First-principles data

| Compound | Space group | System | Functional | Remark | Result |
|---|---|---|---|---|---|
| WMn<sub>2</sub>Si | Fm-3m, no. 225 | (110) surface plane, film 8.1 angstroms in thickness | HISS | doubtful | work function 4.76 eV |
| lanthanum yttrium oxide | P3m1, no. 156 | neutral Vac<sub>O</sub> (3-fold site), vs. pure elements, 30 atoms/cell | MACE-MPA-0+D3(BJ) (machine-learned potential) | - | formation energy E<sub>f</sub> 5.94 eV |
| MnReIr<sub>8</sub> | P4/m, no. 83 | - | LDA | doubtful: it includes the strain energy of another functional's geometry | alloy formation enthalpy from the I4/m parent compounds MnIr<sub>4</sub> and ReIr<sub>4</sub> 2.636 meV per atom |
| Ga6P5As | P31m | (10-10) surface, 17.4 Å film | HISS | - | calculated energy band gap 2.26 eV |
| Ta<sub>2</sub>Fe<sub>3</sub>Ga | P6<sub>3</sub>/mmc, no. 194 | (10-10) surface plane, film 12.5 angstroms in thickness | PBEsol | - | work function 4.44 eV |
| Zr2Ta2WC5 | Cm | neutral Zr vacancy (site 2 of 2), 30-atom cell | r2SCAN | - | electronic density of states near the Fermi level (within about 0.4 eV) 0.237 states/eV per atom |
| Cd<sub>2</sub>Zn<sub>2</sub>S<sub>3</sub>Se | R3m, no. 160 | (11-20) surface plane, film 8.0 angstroms in thickness | PBEsol | - | electron affinity (EA) 4.12 eV |
| ScVO4 | P2/c | neutral V vacancy, 48-atom cell, from the pure elements | r2SCAN | - | formation energy E<sub>f</sub> 15.78 eV |
| Pb3S2I2 | - | (110) film, about 12 Å thick (on the ordered crystal's own axes) | HSE06 | - | calculated min. direct gap 2.355 eV |
| ScPt4In3 | C2/m | - | HSEsol | - | calculated energy band gap 0.00 eV |
| Mg<sub>2</sub>AgGaSe<sub>4</sub> | I-42m, no. 121 | - | HSE06 | - | median energy of optical transitions 6.787 eV |
| MnFeSn4 | I422 | (100) surface, 6.5 Å film | LDA | - | electronic density of states near the Fermi level (within about 0.2 eV) 0.763 states/eV per atom; spin polarisation near the Fermi level -40.50 %; largest local magnetic moment (spin contribution) 2.928 μB |
| Mn2 N1 P1 Y1 | Cmcm | (100) slab, film thickness 7.1 Å | HSE12s | - | largest local magnetic moment (spin contribution) 3.878 μB |
| Ta<sub>2</sub>W<sub>2</sub>S<sub>3</sub>Se<sub>5</sub> | Cm, no. 8 | - | r2SCAN+D3(BJ) | - | D<sub>calc</sub> 8.287 g/cm³; mean NN distance 2.482 Å; lattice parameter along the a axis 26.07 Å; unit-cell edge length b 3.327 Å; c 5.774 Å; angle between the a and c axes of the conventional cell 102.4 ° |
| Mn<sub>2</sub>FePd<sub>3</sub>Ni<sub>3</sub> | R32, no. 155 | - | HSE06 | not the ground state | calculated energy band gap 0.00 eV |
| YCo<sub>2</sub>Ge<sub>2</sub> | P4/nmm, no. 129 | - | r2SCAN+rVV10 | - | electronic density of states near the Fermi level (within about 0.2 eV) 0.706 states/eV per atom |
| ZnSnBi2 | I-42d | In substituting for Sn, 1 in 8 | HSE06 | - | electronic density of states near the Fermi level (within about 0.4 eV) 0.148 states/eV per atom |
| Hf<sub>6</sub>MnZn<sub>5</sub> | Immm, no. 71 | (001) surface plane, film 6.8 angstroms in thickness | r2SCAN+rVV10 | - | electronic density of states near the Fermi level (within about 0.2 eV) 1.068 states/eV per atom |
| LiMnSb | P4/nmm, no. 129 | Se<sub>Sb</sub>, 1/8 substitution | HSE06 | - | calculated max. energy gap near E<sub>F</sub> 1.073 eV; calculated highest occupied to lowest unoccupied eigenvalue gap 0.000 eV |
| Co2B | I4/mcm | Al substituting for B, 1 in 8 | SOGGA11 | - | electronic density of states near the Fermi level (within about 0.4 eV) 1.160 states/eV per atom; spin polarisation near the Fermi level -45.88 %; total spin moment per cell 14.26 μB; largest local magnetic moment (spin contribution) 0.989 μB |
| tetragonal hafnium oxide | - | Fe<sub>Hf</sub>, 25% Fe doping | LDA+U | - | total spin moment per cell 4 μB; largest local magnetic moment (spin contribution) 3.720 μB |
| Pt<sub>2</sub>AuAg<sub>8</sub> | C2/m, no. 12 | - | PBEsol | - | Debye temperature from elastic wave velocities 231.7 K |
| ZrTiAs<sub>2</sub> | P6<sub>3</sub>mc, no. 186 | - | r2SCAN | - | atomic volume 18.9 Å^3/atom |
| MnFe<sub>2</sub>Co<sub>2</sub>Ni<sub>7</sub> | P-4m2, no. 115 | neutral Co<sub>Fe</sub>, vs. pure elements, 48 atoms/cell | r2SCAN | - | formation energy E<sub>f</sub> 0.35 eV |